According to PBEsol, Fe2CoNi in P-6m2 has a mean magnitude of the group velocity on the Fermi surface of 2.180 10⁵ m/s, a maximum local spin moment of 2.049 μB, a direction-averaged Drude plasma frequency of 5.217 eV, an ab-plane unscreened plasma frequency of 5.548 eV, an intraband plasma frequency ωp (E ∥ c) of 4.481 eV and a ρ × λ (directional average) of 5.769 10⁻¹⁶ Ω m². At the vdW-DF-C09 level, TiWO5 in Amm2 (+2.4% (001) biaxial strain, out-of-plane dimension fixed) (remark: doubtful) shows a mean density of states in a window of roughly ±0.2 eV centred on EF of 0.094 states/eV per atom. At the optB86b-vdW level, SnSi4Ge5 in I-4 shows a directionally averaged hole effective mass (harmonic mean) of 0.121 m_0. According to PBEsol, Ba2TiTaO6 in P4/mmm (under biaxial strain of +1% in the (001) plane) has an a-axis length of 4.073 Å, a c-axis lattice parameter of 8.024 Å, a density of 7.477 g/cm³, an average distance from each atom to its closest neighbor of 2.172 Å, a distance from tantalum to the closest atom in its first coordination shell of 1.993 Å and a longest Ta bond length in the first coordination shell of 2.037 Å. At the SevenNet-0 (machine-learned potential) level, zirconium titanate in P-3m1 shows a volume of 28.1 Å³/atom. At the PBE level, V2SiN2S2 in P-6m2 (-2.4% (0001) biaxial strain, out-of-plane dimension fixed) shows a wavenumber of the lowest-lying optical phonon at the Brillouin zone centre (negative if imaginary) of 155.8 1/cm. According to PET-OMat-S (machine-learned potential), Li2FeCoO4 in C2/m has a bulk modulus B0 of 115 GPa. At the PBE level, Hf6CN5 in C2/m (+0.8% uniaxial deformation along [100]) shows a volume of 11.9 Å³/atom. According to LDA, a sheet of TiBr3 has a maximum local spin moment of 0.832 μB. At the PBE+D3(BJ) level, WSTe in P-3m1 shows a formation energy of -0.43 eV per atom. According to LDA, Ge2SSe in P2_1/m (under biaxial strain of +1.2% in the (001) plane) has a directionally averaged hole effective mass (harmonic mean) of 0.375 m_0, a total energy per atom referenced to zero strain of 1.999 meV atom⁻¹ and a mean in-plane stress σ∥ (positive = tensile) of 1.252 GPa. According to r2SCAN+rVV10, CrSb2F12 in P-1 has a density of 4.465 g/cm³, an average distance from each atom to its closest neighbor of 1.910 Å, an a-axis length of 4.955 Å, a lattice parameter b of 5.352 Å, a c-axis lattice parameter of 8.465 Å and a mean distance d_avg of the 6 nearest atoms from the Cr site of 2.076 Å.